Computed values

Task: estimate the DFT-LDA result for ordered Hf0.5Ti0.5ZrO (P1).
Answer: density of states within about 0.4 eV of the Fermi level 0.401 states/eV per atom

Task: estimate the SevenNet-l3i5 (machine-learned potential) result for Lu3NiGa2Al3 (P-62m).
Answer: elastic constant C44 45.33 GPa, Poisson's ratio (Hill average) 0.325, longitudinal speed of sound in a polycrystal 4.135 km/s, transverse speed of sound in a polycrystal 2.107 km/s and elastic Debye temperature 264.5 K

Task: estimate the HSEsol result for ordered Mg0.5Zn0.375Cd0.125Te (C2).
Answer: calculated band gap 2.47 eV

Task: estimate the HSE06 hybrid DFT result for Mg3CoO6 (R-3) (on the lattice of Mg3IrO6).
Answer: largest spin moment on one atom 2.288 μB

Task: estimate the r2SCAN meta-GGA result for Ca3NiMnO6 (R-3c) (-3.6% biaxial strain in the (11-20) plane, other dimensions held) (remark: not the ground state).
Answer: net magnetic moment 0.45 μB per atom

Task: estimate the PBEsol+SOC result for Fe6GaSi (P-6m2).
Answer: density of states within about 0.2 eV of the Fermi level 0.834 states/eV per atom, largest spin moment on one atom 2.060 μB and largest orbital moment on one atom, in size 0.052 μB

Q: What does GGA-PBEsol give for CoPd2 (Immm) (+1.5% biaxial strain in the (001) plane)?
A: The longest distance from Co to its first shell of neighbours is 2.720 Å and the strain normal to the (001) plane is -1.306 %.

Q: What does GGA-PBEsol give for Ti3Nb2C4 (C2/m)?
A: The volume is 11.4 Å³ per atom.